Calculated properties

BaZn₃O₄ (Cmmm, No. 65) / optB86b-vdW (remark: doubtful: the gap is so narrow that the bands may be inverted) / hole mass (harmonic mean over directions): 0.835 m_e
AlB2-type YSi₂, ε_[0001] = +0.8%, uniaxial / LDA / density of states within about 0.2 eV of the Fermi level: 0.567 states/eV per atom / mean Fermi velocity: 7.086 10⁵ m/s / energy relative to the unstrained cell: 0.596 meV/atom / uniaxial stress, positive in tension: 1.004 GPa
Sc₅C₃N (P6₃mc, No. 186), strained +3% in shear between [0001] and [11̄00] / MACE-MPA-0 (machine-learned potential) (remark: without LO-TO splitting) / highest zone-center phonon frequency: 575 cm-1
SrO₂ (Cmcm, No. 63), ε_[100] = -3%, uniaxial / r²SCAN+D4 / lowest optical phonon at the zone centre (negative if imaginary): 74.00 cm⁻¹ / mean electronic relative permittivity: 2.688 / long-wavelength refractive index (mean over directions): 1.639
Rb₂AcBiS₄ (P2/m, No. 10), 4 GPa / HSE06 / lattice constant a: 7.258 Å / lattice constant b: 4.199 Å / lattice constant c: 7.820 Å / density: 5.386 g/cm³ / mean distance to the nearest neighbour: 2.943 Å
TiNbNi (Fmmm, No. 69) / SevenNet-l3i5 (machine-learned potential) / bulk modulus: 182 GPa
Li6OTe2 (P-3m1) / evGW0@r²SCAN / theoretical smallest direct gap: 2.849 eV
AlBAs₂ (P4̄m2, No. 115), +1.5% (001) biaxial strain, out-of-plane dimension fixed / r²SCAN+D3(BJ) / theoretical band gap: 0.83 eV